Simulation summary

HSE06 on r2SCAN geometries gives an In atom (bonded to 6 O at 2.14 to 2.34 Å) in a-InGaZnO4 model prepared by cooling at 3 K/ps (quenched sample no. 2, free of defects) (remark: such values missed their lab check, which had only other elements; a learned potential made the glass) a quadrupole coupling C_Q of ¹¹⁵In of 207 MHz.
PBEsol predicts that O interstitial at the coincidence-site-lattice interface between NiAl(110) and Si-terminated 3C-SiC(111) (1 solute per 1.16 nm², 10:14 surface unit cell match, twist angle 10.9°, SiC strain 1.4% and -0.6%) (remark: the same calculation in r2SCAN missed its lab check; an idealized interface, with no sites tried inside the SiC; includes a transfer of charge that parted faces wouldn't have) has a Rice-Wang change in the work of separation per solute atom (negative if embrittling) (solute on the SiC fracture surface) of -0.51 eV.
transition-state theory on r2SCAN+rVV10 predicts that the reaction MoO2Cl2 → MoO2Cl* + Cl* at a full inhibitor layer of trimethoxy(phenyl)silane (bound by SiPh(OMe)3 → SiC9H13O3* + ½ H2; 1.3 per nm²) on bare Mo(110) (1.54 nm² cell, gas at 10 Pa) (remark: not checked against measurements; an unconfirmed saddle; with estimated vibrations) has a Arrhenius activation energy of the reaction from the adsorbed state (400 °C) of 0.27 eV, a log10 of the prefactor of the reaction from the adsorbed state in s⁻¹ (400 °C) of 13.2, a log10 of the rate constant of the reaction from the adsorbed state in s⁻¹ (400 °C) of 11.2, a log10 of the reverse rate constant in s⁻¹ (400 °C) of 8.0 and a log10 of the forward rate per site in s⁻¹, ignoring the reverse reaction (400 °C) of 4.2.
optB88-vdW//rev-vdW-DF2 gives CH3CH(CH3)NCHC(a) → CH3C(CH3)NCHC(a) + H(a) on the Si-terminated (111) face of NiSi2 (remark: the same calculation in rev-vdW-DF2 missed its lab check) an activation barrier from the adsorbed reactant of 1.34 eV.
r2SCAN+rVV10 predicts that the reaction Ru(EtCp)2 → C14H17Ru* + H* (by C-H scission; Ru(EtCp)2 = bis(ethylcyclopentadienyl)ruthenium) at a full inhibitor layer of chlorotrimethylsilane (bound by SiMe3Cl → SiC3H8Cl* + ½ H2; 1.9 per nm²), less one molecule per cell, on bare Ru(0001) surface (in-plane cell area 1.57 nm²) (remark: an unconfirmed saddle; the inhibitors move aside, over an unknown barrier; the reference layer relaxed to a lower form) has a reacting C-H distance at the transition state of 1.48 Å, a reacting H-Ru distance at the transition state of 1.70 Å and a reacting C-Ru distance at the transition state of 2.13 Å.
RPBE//r2SCAN+rVV10 predicts that the etch step (*O)3SiF + H(g) → (*O)2SiF• + *OH (H• breaking the Si-O back bond, from the O side) on amorphous SiO2 surface bearing 4.1 OH per square nanometre (initial bond lengths at one Si site: Si–F 1.58 Å, Si–O 1.60, 1.61, 1.63 Å, cell area 1.45 nm²) (remark: r2SCAN+rVV10 missed its lab check on barriers; one patch of a glass that a learned potential made; one site of one small amorphous model; semilocal DFT tends to lower or remove radicals' barriers; the reference surface relaxed to a lower form; the surface is metastable, as it has a lower form) has an activation barrier (from the adsorbed state) of 1.09 eV, a transition-state energy (relative to the separated reactants) of 1.26 eV, a reverse barrier of 1.82 eV and an overall barrier (largest rise from any state to a later one) of 1.26 eV.
HSE06 predicts that the H–H complex (H_i–H_i) in HZO (HfZrO4) [Pc] (ordered phase of the alloy, minimum-energy defect configuration at each q) (remark: not checked against measurements) has a relaxation volume (charge -2, Fermi level at the valence band top) of 5.8 Å³, a relaxation volume (charge -2, Fermi level at the conduction band bottom) of 2.3 Å³, a slope of the formation energy with tensile biaxial strain in the (001) plane (charge -2, Fermi level at the valence band top) of -17 meV/% and a slope of the formation energy with tensile strain under uniaxial stress along [100] (charge -2, Fermi level at the valence band top) of 80 meV/%.
ωB97M-V//PBE0-D3(BJ) gives gaseous MnF an energy of the broken-symmetry quintet relative to the septet of 22.9 kJ/mol.
scalar-relativistic LDA predicts that a neutral Ar atom interacting with a neutral Nb atom in vacuum (lowest-energy electronic solution found, classical scattering integral over the repulsive part of the pair potential, energy as ECM) (remark: not checked against measurements) has a momentum-transfer cross section (at 100 eV) of 4.10 Å², a momentum-transfer cross section (at 300 eV) of 2.46 Å², a momentum-transfer cross section (at 1000 eV) of 1.24 Å² and a momentum-transfer cross section (at 3000 eV) of 0.596 Å².
HSE06-D3(BJ)//r2SCAN+rVV10 predicts that the reaction [C4H7O2]* + Hf(NMe2)4 → NMe2* + [C4H7O2]Hf(NMe2)3 (Hf(NMe2)4 = tetrakis(dimethylamido)hafnium) at a full inhibitor layer of butanoic acid (bound by nPrCOOH + NH2* → C4H7O2* + NH3; 4.3 per nm²), less one molecule per cell, on non-crystalline Si3N4 with 4.3 surface NH2 and 4.3 surface NH per square nanometer (in-plane cell area 1.16 nm²) (remark: not checked against measurements; its edge-sharing tetrahedra may be unusually reactive; one patch of a glass that a learned potential made; the slab has a lower form) has a reaction energy (from the separated reactants to the adsorbed products) of -1.28 eV and a reaction energy (from the separated reactants to the separated products) of -0.39 eV.
PBEsol on HSE06 geometries gives the Al–H complex (Al_Hf–H_i) in monoclinic hafnia [P21/c] (charge +1, spin 1/2, about C1 symmetry, nucleus: Hf with 7 O at 2.01 to 2.29 Å, 2.13 Å from the atom with the most spin) (remark: a lower, rearranged state exists; the isotropic part lacks core polarization) an isotropic ¹⁷⁷Hf hyperfine coupling a of -15.7 MHz and an axial ¹⁷⁷Hf hyperfine coupling b (A∥ = a + 2b) of -0.71 MHz.
r2SCAN+rVV10 gives a Si atom (bonded to H, and to 2 Si and 2 Ti of the surface) of intact adsorbed Si2H6 on bare TiSi2 (001) substrate (C54 phase) (at a coverage of 0.64/nm²) (remark: the thin slab distorts; the surface is metastable, as it has a lower form; partly dissociated, with a bond stretched by over 18%; at best metastable, as a reacted form is lower) a bond length Si-H of 1.49 Å, a shortest bond length Si-Si (to the surface) of 2.36 Å, a longest bond length Si-Si (to the surface) of 2.39 Å, a shortest bond length Si-Ti (to the surface) of 2.90 Å, a longest bond length Si-Ti (to the surface) of 2.92 Å and a height above the adsorbate-free surface's top heavy atom of 1.8 Å.
r2SCAN+rVV10 predicts that an isolated slab with 6 metal-atom layers built from bulk ferroelectric Pca21 ZrO2 in the (011) orientation (polarized along c, with OH⁻ and H⁺ bound to the positive and negative surfaces respectively, each at a coverage of 1 per 38 Å²) (remark: not checked against measurements; sensitive to the arrangement of H; the k-mesh can miss a band edge) has an ionisation energy (polarization's positive face) of 6.90 eV, an ionisation energy (polarization's negative face) of 5.88 eV, an electron affinity (polarization's positive face) of 3.01 eV, an electron affinity (polarization's negative face) of 1.99 eV and a computed band gap (counting any surface states) of 3.89 eV.
RPBE on rescaled rev-vdW-DF2 geometries predicts that substitutional I at a site 4.6 Å below the W(100) surface (remark: the same calculation in rev-vdW-DF2 missed its lab check on pure metals) has a substitution energy (I taken from gaseous HI minus ½ H2, W returned to solid W) of 5.91 eV.
transition-state theory on HSE06-D3(BJ)//r2SCAN+rVV10 gives the reaction AsH2C(CH3)3(g) → AsHC(CH3)3* + H* (dissociative adsorption) at neighbouring atoms of two dimers in one row (bare Si and bare Si) on clean Si(001)-2×1 (2.36 nm² cell) (remark: r2SCAN+rVV10 missed its lab check on barriers; the path was followed in a higher electronic state) a log10 of the rate constant of crossing the barrier in s⁻¹ (from the adsorbed state, 400 °C) of 10.4, a log10 of the rate constant of crossing the barrier in s⁻¹ (from the adsorbed state, 600 °C) of 11.0, a log10 of the rate constant of crossing the barrier in s⁻¹ (from the adsorbed state, 800 °C) of 11.3 and a log10 of the rate constant of crossing the barrier in s⁻¹ (from the adsorbed state, 1000 °C) of 11.6.
r2SCAN+rVV10 predicts that a shorted BaTiO3-based FeCAP (P4mm phase, (001) orientation) with V(001) electrodes (16 cation planes thick, ending in TiO2 below and BaO above, bcc V strained to fit the film, abrupt single-domain model, polarized away from the top interface, planes counted from the interface that the polarization points away from) (remark: not checked against measurements; the electrode is strained by up to 5.9%) has a density of states at the Fermi level in cation plane 13 of 0.0032 per eV per cation, a density of states at the Fermi level in cation plane 14 of 0.23 per eV per cation, a density of states at the Fermi level in cation plane 15 of 0.0080 per eV per cation and a density of states at the Fermi level in cation plane 16 of 0.83 per eV per cation.